First-principles data

Si(001) 2×1 surface without co-adsorbates, reaction Si2H5* → SiH2* + SiH3* (decomposition of an adsorbed fragment; the group's SiH3 moves to a surface Si atom that is three or more bonds from its site, and its Si atom bonds to a surface Si atom that is two bonds from its site) at the two atoms of one dimer (Si-Si2H5 and Si-H), 2.36 nm² surface cell
functional: transition-state theory on HSE06-D3(BJ)//r2SCAN+rVV10
remark: r2SCAN+rVV10 missed its lab check on barriers; a state with two lone dangling bonds may have a lower, spin-polarized form; other bonds change too
log10 of the rate constant of crossing the barrier in s⁻¹ (400 °C): 1.1
log10 of the rate constant of crossing the barrier in s⁻¹ (600 °C): 3.7
log10 of the rate constant of crossing the barrier in s⁻¹ (800 °C): 5.3
log10 of the rate constant of crossing the barrier in s⁻¹ (1000 °C): 6.4